First-principles data

When a freestanding (110)-oriented ZrO$_{2}$ thin film 10 cation layers thick, cut from the ferroelectric orthorhombic Pca2_1 phase (polar axis along c, clean surfaces) is calculated with r2SCAN+rVV10 (remark: the same calculation in HSE06 missed its lab check; the k-mesh can miss a band edge), the ionisation energy (from the bulk band edge, mean of both faces) is 6.11 eV. When a freestanding (001)-oriented Hf$_{0.5}$Zr$_{0.5}$O$_{2}$ thin film 8 cation layers thick, cut from the ferroelectric orthorhombic Pca2_1 phase (polar c axis, alternating Hf and Zr planes, 2 O per 26 Å² cell on each surface replaced by 2 F apiece, surfaces labeled by the as-cut polarization) is calculated with one-shot HSE06 on r2SCAN+rVV10 orbitals and geometries (remark: not checked against measurements; the film left that phase as it relaxed, and what it became depends on the search; the k-mesh can miss a band edge), the ionisation energy (polarization's positive face) is 8.54 eV, the ionisation energy (polarization's negative face) is 8.54 eV, the electron affinity (polarization's positive face) is 2.99 eV, the electron affinity (polarization's negative face) is 3.00 eV and the computed band gap (counting any surface states) is 5.55 eV. We ran one-shot HSE06 on r2SCAN+rVV10 orbitals and geometries on a freestanding (112)-oriented tetragonal HfO$_{2}$ (P42/nmc) thin film with a thickness of 10 cation layers (clean slab, indexed to a 3.6 × 3.6 × 5.2 Å bulk cell) (remark: not checked against measurements; the film left that phase as it relaxed, and what it became depends on the search; the k-mesh can miss a band edge) and found that its ionisation energy (mean of both faces) is 6.61 eV, its electron affinity (mean of both faces) is 1.38 eV and its computed band gap (counting any surface states) is 5.23 eV.